Computed values

TlBi(CO₃)₂ (space group C2/c) / DFT-r2SCAN / mean atomic volume 14.6 A^3/atom
BaMnP (space group P4/nmm) / r²SCAN+rVV10 / mean atomic volume 27.4 A^3/atom